Simulation summary

Q: What does MACE-MPA-0 (machine-learned potential) give for Ga2Pd2Ge (P-3m1, no. 164)?
A: The bulk modulus B is 95 GPa.

Task: estimate the DFT (PBEsol) result for Rh3Nb2W (P4/mmm, no. 123).
Answer: bulk modulus B 266 GPa

Task: estimate the DFT (PBEsol) result for PtNb2 (P4/nmm, no. 129).
Answer: bulk modulus B 216 GPa

Task: estimate the MACE-MPA-0+D3(BJ) (machine-learned potential) result for ZnAsSe2S (P-1, no. 2).
Answer: bulk modulus B 37 GPa

Q: What does optB88-vdW give for ordered LiBa0.5Ca0.5Sb (P-3m1, no. 164)?
A: The bulk modulus B is 36 GPa.

Task: estimate the MACE-MPA-0 (machine-learned potential) result for Sr3CaAu (Pm-3m).
Answer: bulk modulus B 19 GPa

Task: estimate the SevenNet-l3i5 (machine-learned potential) result for Sc2SbBi (P63/mmc).
Answer: bulk modulus B 55 GPa

Q: What does DFT (PBEsol) give for TiWC2 (P31m, no. 157)?
A: The bulk modulus B is 255 GPa.

Task: estimate the MACE-MPA-0 (machine-learned potential) result for CoPtNi2 (P4/mmm, no. 123).
Answer: bulk modulus B 213 GPa

Task: estimate the DFT (PBEsol) result for MnPbCs2Br6 (P-3m1, no. 164).
Answer: bulk modulus B 10 GPa

Q: What does DFT (PBEsol) give for β-Lu2Si2O7?
A: The bulk modulus B is 154 GPa.

Q: What does PET-OMat-S (machine-learned potential) give for ordered PbS0.25Se0.5Te0.25 (R3m, no. 160)?
A: The bulk modulus B is 43 GPa.